Q: What does r²SCAN+rVV10 give for Cl at the O position (site 4 of 4) in RbSO4F (space group P-1) (substituted fraction x = 1/16) (remark: doubtful: it includes the strain energy of another functional's geometry)?
A: The ΔE_sub is 0.32 eV.

Q: What does PET-OMat-S (machine-learned potential) give for Ca at the Mg position (next to 4 Ir, 4 Li and 6 Mg) in intermetallic Li2MgIr (space group P-43m) (substituted fraction x = 1/8)?
A: The ΔE_sub is 0.43 eV.